At the r²SCAN+rVV10 level, Er-doped, O-deficient tetragonal Hf0.5Zr0.5O2 (P42/nmc) with Er on 12.5% of cation sites and compensating vacancies on 3.12% of O sites (stress-free, one quasi-random Hf14Zr14Er4O62 cell) shows an average AIM (Bader) charge of Er of 2.23 e, an average AIM (Bader) charge of Hf of 2.73 e, an average AIM (Bader) charge of Zr of 2.69 e and an average AIM (Bader) charge of O of -1.37 e.

At the r²SCAN+rVV10 level, ZrO2 (polar orthorhombic Pca2₁) doped with Er on 6.25% of the cation sublattice and charge-balanced by vacancies on 1.56% of O sites ((111) film at 0% biaxial strain, one quasi-random Zr30Er2O63 cell) shows an average AIM (Bader) charge of Er of 2.20 e, an average AIM (Bader) charge of Zr of 2.69 e and an average AIM (Bader) charge of O of -1.35 e.